- amorphous SiO2 with 4.1 OH/nm², band of the O-H stretch of OH bonded to Hf (the higher in wavenumber of 2 such; one mode per cell) at the reacting site before the step O-H* + O-Hf(OH)3* → (O)2Hf(OH)2* + H2O (earlier: HfCl4 binds at O-H and loses Cl as HCl, then H2O replaces the grafted group's Cl with OH, releasing HCl (three times)), 1.5 nm² cell: rev-vdW-DF2 (remark: such values missed their lab check in r2SCAN+rVV10; one small patch, and a learned potential made the glass) harmonic frequency ω 3818 cm⁻¹